{"compound": "amorphous oxide of Ga and Zn in the atomic ratio 1:2", "system": "Zn atom (bonded to 4 O; 3.96 Å from the defect) at an O vacancy with one H 4.0 Å away (charge -1; as H on metal; the missing O was bonded to 1 Ga and 2 Zn; the metals nearest to the vacant site are Zn at 1.4 Å, Zn at 1.7 Å, Ga at 2.1 Å, Ga at 3.1 Å and Zn at 3.2 Å)", "method": "HSE06 on r2SCAN geometries", "remark": "such values missed their lab check; a learned potential made the glass; metals trap two of the electrons, and in HSE06 such forms are almost never as stable as charge +1", "quadrupole coupling C_Q of ⁶⁷Zn [MHz]": 25.3}
{"compound": "bare θ-TaN(0001), ending in Ta", "system": "surface Ta atom (bonded to 3 N, and to 2 O of the adsorbate; level with the adsorbate-free surface's top heavy atom) beside reacted hexafluoroacetylacetone (enol) (split into C5HF6O2 (on Ta) and H (on Ta)), coverage 1.12 per nm²", "method": "RPBE ΔSCF on r2SCAN+rVV10 geometries", "remark": "its lab check passed, but had no case like this; the surface is metastable, as it has a lower form; its calibration, in a metal, may not carry over; other products may be lower", "core-level Ta 4f7/2 binding energy (from the Fermi level, calibrated to one measured line) [eV]": 23.27}